Formula  Method  Remark  Transition-state energy relative to the adsorbed reactant [eV]
the reaction CH3N* → CH3* + N* on Si-terminated HfSi(210) (axes b < c < a)  RPBE//rev-vdW-DF2  -  1.73
dissociation step *cyclo[CH(SiCl)CHCHCHCH] → *C5H5 + *SiCl on TiSi(210) (Si-terminated, axes b < c < a)  r²SCAN+rVV10//rev-vdW-DF2  the same calculation in rev-vdW-DF2 missed its lab check; the saddle has no imaginary mode on a rigid slab  0.52